First-principles data

Compound & System & Functional & Rise of the Si (at 55.06 fs) [Å] & Rise of the Si (at 67.73 fs) [Å] & Rise of the Si (at 83.13 fs) [Å] & Rise of the Si (at 105.13 fs) [Å] & Rise of the Si (at 140.33 fs) [Å] \\
\hline
Si(100)-(2×1):H with one H per dimer Si atom & recoil ejection of Si from the surface, kick along the outward normal to the Si atom, which has 4 Si-Si bonds to the surface and lies 2.61 Å below the highest atom, 1.18 nm² cell at 0 K, one trajectory after a recoil of 12.36 eV & r2SCAN molecular dynamics & 3.51 & 4.03 & 4.52 & 5.03 & 5.50 \\